According to HSE06 with spin–orbit coupling, electrons in S1 Se1 Si1 (Ima2) has a Seebeck coefficient at 900 K and a carrier concentration of 1e+18 cm⁻³ of -641 μV/K, a Seebeck coefficient at 900 K and a carrier concentration of 1e+19 cm⁻³ of -443 μV/K, a Seebeck coefficient at 900 K and a carrier concentration of 1e+20 cm⁻³ of -250 μV/K and a Seebeck coefficient at 900 K and a carrier concentration of 1e+21 cm⁻³ of -97 μV/K.
At the r2SCAN+rVV10 level, YTe2 (P4/nmm) shows an average on-site force constant of Y of 72 N/m and an average on-site force constant of Te of 80 N/m.
According to r2SCAN+rVV10, C$_{14}$H$_8$Ag$_2$N$_8$ (P$\bar{1}$) has a formation energy per atom of 0.16 eV atom⁻¹.
According to r2SCAN with spin–orbit coupling, electrons in CaCuScSeS2 (Cmcm) (remark: The undoped crystal's own electrons and holes change the coefficient by 10 μV/K or more up to 10¹⁸ per cm³ at 900 K, and the second set's often at heavier doping and lower temperature too. Those values hang on the gap, and on giving electrons and holes the same relaxation time. r2SCAN usually makes a gap too narrow. HSE06 gives these bands a gap of 1.64 eV) has a Seebeck coefficient at 600 K and a carrier concentration of 1e+18 cm⁻³ of -619 μV/K, a Seebeck coefficient at 600 K and a carrier concentration of 1e+19 cm⁻³ of -422 μV/K, a Seebeck coefficient at 600 K and a carrier concentration of 1e+20 cm⁻³ of -231 μV/K and a Seebeck coefficient at 600 K and a carrier concentration of 1e+21 cm⁻³ of -83 μV/K.
According to r2SCAN+rVV10 and r2SCAN, GaSe2 (P1) has a hole polaron coupling constant (Froehlich alpha) of 1.12, an E$_{bind}$ of the hole polaron of 27 meV, a polaron-renormalized hole effective mass of 1.8 mₑ and an average longitudinal optical (LO) phonon energy of 24 meV.
At the r2SCAN with spin–orbit coupling level, electrons in CsLaZnTe3 (Cmcm) shows a Seebeck coefficient at 600 K and a carrier concentration of 1e+18 cm⁻³ of -586 μV/K, a Seebeck coefficient at 600 K and a carrier concentration of 1e+19 cm⁻³ of -388 μV/K, a Seebeck coefficient at 600 K and a carrier concentration of 1e+20 cm⁻³ of -196 μV/K and a Seebeck coefficient at 600 K and a carrier concentration of 1e+21 cm⁻³ of -59 μV/K.
According to r2SCAN+U, Ni2 O5 S1 (C2/m) has a theoretical electronic band gap of 2.75 eV.
According to r2SCAN+rVV10, Au2 P2 Se6 Tl2 (C2/m) has an average on-site force constant of Tl of 19 N/m, an average on-site force constant of Au of 110 N/m, an average on-site force constant of P of 284 N/m and an average on-site force constant of Se of 126 N/m.
At the r2SCAN with spin–orbit coupling level, electrons in K1 O3 Pd2 (R$\bar{3}$m) (remark: The undoped crystal's own electrons and holes change the coefficient by 10 μV/K or more up to 10¹⁹ per cm³ at 600 K and up to 10²⁰ at 900 K, and the second set's often at heavier doping and lower temperature too. Those values, of which some even have their sign reversed, hang on the gap, and on giving electrons and holes the same relaxation time. r2SCAN usually makes a gap too narrow. HSE06 gives these bands a gap of 1.71 eV) shows a Seebeck coefficient at 900 K and a carrier concentration of 1e+18 cm⁻³ of 130 μV/K, a Seebeck coefficient at 900 K and a carrier concentration of 1e+19 cm⁻³ of 104 μV/K, a Seebeck coefficient at 900 K and a carrier concentration of 1e+20 cm⁻³ of -155 μV/K and a Seebeck coefficient at 900 K and a carrier concentration of 1e+21 cm⁻³ of -229 μV/K.
At the r2SCAN meta-GGA level, orthorhombic AgGaS$_2$ shows a stiffness coefficient c$_{11}$ of 90.4 GPa, a stiffness coefficient c$_{12}$ of 54.6 GPa, a stiffness coefficient c$_{13}$ of 48.4 GPa, a stiffness coefficient c$_{22}$ of 96.4 GPa, a stiffness coefficient c$_{23}$ of 50.9 GPa and a stiffness coefficient c$_{33}$ of 117 GPa.
According to r2SCAN meta-GGA, Cr3 In1 S8 Zn2 (R$\bar{3}$m) has a Zn phonon band center of 144 cm⁻¹, an In phonon band center of 129 cm⁻¹, a Cr phonon band center of 233 cm⁻¹ and a S phonon band center of 271 cm⁻¹.
According to r2SCAN meta-GGA, Mg1 S1 Se1 Zn1 (R3m) (at 300 K) has a median mean free path of heat-carrying phonons of 88 nm, a median group velocity of heat-carrying phonons of 2.5 km/s and a median heat-carrier lifetime of 36 ps.
At the HSE06 hybrid DFT level, O6 Sr2 Ta1 V1 (I4/m) shows an electronic contribution to the dielectric constant of 4.52, an index of refraction of 2.13, a birefringence magnitude of 0.027, a below-gap reflectance of 0.130 and an electronic polarizability of 16.1 Å³ per formula unit.
According to r2SCAN and r2SCAN+rVV10, Ga2 In1 Sb3 (Cc) has a static dielectric constant of 17.1.
At the r2SCAN and r2SCAN+rVV10 level, WMo2Te6 (P3m1) shows an electronic contribution to the dielectric constant of 14.1, an ionic dielectric constant of 0.92, an index of refraction of 3.76, a birefringence magnitude of 1.577, a below-gap reflectance of 0.336 and an electronic polarizability of 46.4 Å³ per formula unit.
At the r2SCAN meta-GGA level, Hf1 N2 Sc2 (R$\bar{3}$m) shows a theoretical SOC-corrected band gap of 0.00 eV.